Simulation summary

- rutile iridium oxide, Co_Ir, with 12.5% cobalt: GGA-PBEsol density of states within about 0.4 eV of the Fermi level 0.513 states/eV per atom